Within HISS, As2BaIr2 [I4/mmm, no. 139] is found to have a density of electronic states g(E) within roughly 0.2 eV on either side of the Fermi level of 0.424 states/eV per atom.

Within HISS, WMoRu3Rh3 [Amm2] is found to have a density of electronic states g(E) within roughly 0.2 eV on either side of the Fermi level of 0.343 states/eV per atom.

AlAsTe2 [R3m, no. 160] was studied in LDA, where its density of electronic states g(E) within roughly 0.2 eV on either side of the Fermi level equals 0.339 states/eV per atom and its ⟨v_F⟩ equals 6.848 10⁵ m/s.

PbGeTe4 [I422] was studied in GGA-PBEsol, where its density of electronic states g(E) within roughly 0.2 eV on either side of the Fermi level equals 0.223 states/eV per atom.